1. Zn4InGaO7 (P6_3/mmc, hexagonal), +3% strain along [1-100], no Poisson relaxation: HSE06 calculated direct gap Eg,dir 2.664 eV
2. Cd2Be2S3Se (R3m, rhombohedral): HSE06 calculated direct gap Eg,dir 2.649 eV
3. Pb6CdSe7 (I4/mmm), +0.5% biaxial strain in the (110) plane: HSE06 calculated direct gap Eg,dir 0.980 eV, strain energy 0.508 meV/atom, half-trace of the in-plane stress tensor (compression negative) 0.566 GPa
4. ScInGaN3 (P3m1, trigonal), +1.5% [0001] uniaxial strain: HSE06 calculated direct gap Eg,dir 2.737 eV